HSE06 predicts that PbHg₃SSe₃ [P3m1, No. 156] has an atomic volume of 31 A^3/atom.
r2SCAN gives LaFeCN [P4/nmm, No. 129] an atomic volume of 12 A^3/atom.